Li₅NaSb₂ (R3m) by r2SCAN meta-GGA => volume per atom 19 Å^3/atom
molybdenum(VI) oxide (MoO₃) (R3c) by DD-r2SCANH with spin-orbit coupling => computed band gap 4.2 eV [lab value: MoO3 (Pnma): band gap = 2.9 eV (crystalline)]
PbPt₄Sb₃ (Imm2) by r2SCAN meta-GGA => magnetic moment per atom 0.0 μB/atom
PdLaKO₃ (C2/m) by r2SCAN+rVV10 => E_f -2.2 eV/atom
Ru₂BH (P6₃/mmc) by a learned potential, on a structure that the potential relaxed and DFT didn't => volume of the MLFF-optimized structure without DFT optimization 8.90 Å^3/atom, E_f (MLIP energy and geometry, not DFT-relaxed) -0.077 eV/atom, MLIP energy above competing phases (MLIP-relaxed structure, no DFT relaxation) 96 meV atom⁻¹
Nb3AsTeI5 (Pm) by r2SCAN+rVV10 => magnetic moment per atom 0.0 μB/atom
LuCl3 (Cmcm) by r2SCAN+rVV10 => frequency of the softest optical mode at the Brillouin-zone center 63 cm⁻¹, frequency of the highest optical mode at the Γ point (LO–TO splitting included) 291 cm⁻¹
PdSc2RuTe2 (P-4m2) by optB86b-vdW => E_f -0.9 eV/atom
InGa2P4H3 (Cmc21) by HSE06 hybrid DFT => volume per atom 18 Å^3/atom
TlICl (P21/c) by r2SCAN+rVV10 => magnetic moment per atom 0.0 μB/atom
BiCaS₂Cl (C2/m) by r2SCAN+rVV10 => maximum zone-center phonon frequency without the nonanalytic correction 309 cm⁻¹, strongest Raman mode frequency 294 cm⁻¹, Raman efficiency of the most intense line above 50 cm⁻¹ 768.6 10⁻⁹ per cm and steradian, differential Raman cross-section per unit volume summed over all non-LO lines above 50 cm⁻¹ 2573.3 10⁻⁹ per cm and steradian, Raman peak area ratio A_strongest/A_total for non-LO modes above 50 cm⁻¹ 30 %
ReTiSi (P6̄2m) by r2SCAN meta-GGA => E_f -0.8 eV/atom
Mg₃Si₂Te₆ (P3̄1c) by r2SCAN+rVV10 => pressure derivative of the average refractive index (dn/dP) 31.62 10⁻³ per GPa, max. stress optical coefficient (SOC) 22.03 per TPa, maximum acousto-optic figure of merit M2 for longitudinal waves 105.11 10⁻¹⁵ s³/kg, maximum Brillouin figure of merit n⁷p²/(ρv) 1282 10⁻⁹ m² s/kg
HgCuSCl (Pmma) by r2SCAN+rVV10 => magnetic moment per atom 0.0 μB/atom
BaB8O6 (C2/m), temperature: 300 by Boltzmann equation in PET-MAD, on a structure that the potential relaxed and DFT didn't => directionally averaged lattice contribution to the thermal conductivity at 300 K (MLFF + BTE) 6.65 W/(m K), orientation-averaged phonon thermal conductivity at 300 K excluding phonon-isotope scattering (BTE with MLIP force constants) 7.13 W/(m K), MLIP-BTE average phonon linewidth normalized by frequency at 300 K 2.0 %, off-diagonal fraction κOD/κL at 300 K (phonon Boltzmann transport, MLFF) 5 %, four-phonon scattering fraction for heat-carrying phonons at 300 K (BTE, MLIP) 6 %, phonon MFP at 50% of cumulative κL at 300 K from the Boltzmann transport equation with an MLIP 12.0 nm
Sr2Rh2Ir3B4 (Fmmm) by anisotropic Eliashberg theory in r2SCAN => anisotropic Migdal–Eliashberg critical temperature Tc calculated with r²SCAN 0.1 K